Simulation summary

Q: What does r2SCAN give for the Ho-Ni-Sn compound Ho₂Ni₂Sn [#127]?
A: The optical absorption per unit volume of a small spherical particle in water between 400 and 700 nm is 16 μm²/μm³ and the optical absorption per unit volume of a small spherical particle in water between 700 and 1350 nm is 5.2 μm²/μm³.

Task: estimate the r2SCAN result for AgTiO(PO₄) [#15].
Answer: shear elastic modulus 36.7 GPa, Young's modulus E 100 GPa, Poisson ratio 0.36, calculated density 4.74 g/cm³, bulk modulus 114 GPa and elastic anisotropy (universal index) 9.5

Task: estimate the r2SCAN+U result for RbSnMoF₆ (rubidium tin molybdenum fluoride) [#74].
Answer: formation energy per atom -2.68 eV per atom

Q: What does r2SCAN give for the Sr-Ga-Al compound SrGa₂Al₂ [#139]?
A: The λ_dip (reflectance) is 580 nm and the reflectance at the dip minimum is 58 %.

Q: What does r2SCAN give for BiGaO4 [Cmmm]?
A: The formation energy per atom is -1.35 eV per atom.

Q: What does r2SCAN+rVV10 give for Cs₃KCd₂Br₈ (cesium potassium cadmium bromide) [#164]?
A: The energy above hull (E_hull) is 69 meV per atom, the cohesive energy is 2.85 eV per atom and the calculated density is 3.84 g/cm³.

Q: What does r2SCAN give for the La-Cu-In compound La₃Cu₂In₃ [#189]?
A: The formation energy per atom is -0.43 eV per atom.

Task: estimate the r2SCAN result for the Y-Au-Ga-Al compound YAu₂GaAl [#129].
Answer: Y-site Vzz 3.49 ×10²¹ V/m², Y-site field-gradient asymmetry parameter 0.00, Ga-site Vzz -2.93 ×10²¹ V/m², Ga-site field-gradient asymmetry parameter 0.00, Ga quadrupolar coupling constant CQ (absolute value) 12.1 MHz and highest Ga NQR frequency 6.07 MHz